- stibnite Sb2S3, Ba atom occupying a Sb lattice site, substitutional on Wyckoff letter c (multiplicity 4), sulfur coordination number 6, mean neighbour distance 2.84 Å: DFT-HSE06 (remark: not checked against measurements) (1+/1−) transition level above the valence band 0.49 eV, (1+/1−) transition level below the conduction band 1.35 eV
- one Se atom on free-standing graphene with a Stone-Wales defect, at the transition state for passing through: r2SCAN+rVV10 (remark: bonds of the sheet break open; the atom heals the defect) perpendicular distance to the sheet mid-plane 0.20 Å, Se Bader charge 0.65 e, PAW-sphere magnetic moment of Se 0.00 μB, shortest distance between the guest Se and the C atoms of the sheet 1.78 Å, largest sheet-atom displacement 3.07 Å, strain energy of the sheet 8.81 eV
- a-In–Ga–Zn–O with cation ratio In:Ga:Zn = 1:3:6, O atom (bonded to 1 In, 1 Ga and 2 Zn; 2.67 Å from the defect) at an O vacancy (charge 0; the missing O was bonded to 1 In, 1 Ga and 2 Zn; nearest metals In at 1.6 Å, Ga at 1.9 Å, Zn at 2.1 Å, Zn at 2.1 Å and Zn at 3.5 Å): DFT-r2SCAN (remark: such values missed their lab check; a learned potential made the glass) ¹⁷O quadrupole coupling C_Q (eQV_zz/h) -2.08 MHz, ηQ 0.17
- pristine (110) surface of rutile TiO2, ordered monolayer of the sulfonic acid C8H18O3S (R-SO3H → RSO3* + H*, R = octyl, H* on a surface anion): rev-vdW-DF2 (remark: this kind of calculation missed its lab check; sensitive to the slab's thickness; at one density or more, not every molecule is bonded to the surface; at one density or more, protons moved, so the layer isn't quite the equation's product) grafting density σ with minimum energy per molecule (σ = 2.61, 3.49 or 5.23) 2.61 molecules/nm²
- HfO2/SiO2 gate stack on Si(001), Si atom (bonded to 1 P at 2.31 Å and 3 Si at 2.35 to 2.37 Å; bonded to the added P; 1.8 Å into the Si from the Si/SiO2 interface at the channel's lower face) at a Si dangling bond (backed by two Si and one O) with P in place of the Si (charge 0; 0.4 Å into the Si from the Si/SiO2 interface at the channel's lower face) in a stack: DFT-HSE06 (remark: one small model of the interface) IAO atomic charge of silicon in the electronic ground state -0.02 e
- cubic InP (space group #216), Pt(i) migration, path: the lowest for long-range travel, charge 0: DFT-PBEsol activation energy for migration 0.73 eV
- amorphous Ga-Zn oxide (Ga:Zn = 2:1), O atom (bonded to 3 Ga; 3.41 Å from the defect) at interstitial H (charge -1; as H on metal; nearest metals Zn at 1.6 Å, Zn at 1.7 Å, Zn at 2.8 Å, Ga at 3.0 Å and Zn at 3.1 Å): DFT-r2SCAN (remark: such values missed their lab check; a learned potential made the glass; usually not the lowest form at this charge) ¹⁷O quadrupole coupling C_Q (eQV_zz/h) 5.20 MHz, ηQ 0.44
- hydroxylated (-111) surface of monoclinic HfO2 with 2.3 terminal and 2.3 bridging OH groups per nm², C atom (in C6H14O2Ti; bonded to H, O and 2 C; C-O 1.42 Å, C-C 1.52 Å) of the adsorbed product of the step O-H* + O-Ti(OiPr)3* → (O)2Ti(OiPr)2* + iPrOH (earlier: Ti(OiPr)4 binds at O-H and loses OiPr as iPrOH), coverage 0.76 × 10¹⁴ cm⁻²: r2SCAN+rVV10 (remark: the product may have lower forms) C–H bond length 1.10 Å, vertical offset Δz from the highest non-H atom of the pre-adsorption surface 2.9 Å
- low-cristobalite SiO2(101) with 4.9 OCH3 per square nanometre, etch step (*O)3Si(OCH3) + HF(g) + HF(g) → (*O)2SiF(OCH3) + *OH + HF(g) (HF breaking the Si-O back bond, with a second HF as the proton's relay), simulation box with 1.63 nm² in-plane area: RPBE//r2SCAN+rVV10 (remark: not checked against measurements; a better way to the gas may need less) desorption energy E_des of the volatile product 0.16 eV
- cubic NbC (space group #225), vacancy-mediated migration of Li, substituting for Nb, as a complex with a vacant Nb site: DFT-r2SCAN lithium Bader net charge in the minimum-energy state 0.88 e, magnetic moment of Li in the lowest-energy state 0 μB, relaxation volume in the lowest-energy state -4.8 Å3, shortest Li-C distance in the lowest-energy state 2.27 Å
- BP (F-43m) with Be on 3.12% of the B sites (1.3×10²¹ cm⁻³), periodic array of neutral dopants, at the undoped r2SCAN lattice, no spin-orbit coupling: DFT-r2SCAN (remark: the same calculation in HSE06 missed its lab check) plasma effective mass of holes (undoped host, rigid bands, same carrier density) 0.416 m₀, unscreened plasma energy of the undoped host in the rigid-band approximation at the same hole concentration 2.11 eV
- β-Si3N4(0001) with NH2 at 6.0 × 10¹⁴ cm⁻² and NH at 6.0 × 10¹⁴ cm⁻², reaction N-H* + GeMe4 → N-GeMe3* + CH4 (first ligand exchange), simulation box cross-sectional area: 1.50 nm2: r2SCAN+rVV10 zero-point vibrational energy (ZPVE) correction to the barrier from the adsorbed state -0.10 eV, ZPE contribution to the barrier height measured from the separated reactants -0.10 eV, zero-point correction to the adsorption energy of the unreacted molecule 0.00 eV, ΔZPE (separated reactants → separated products) -0.06 eV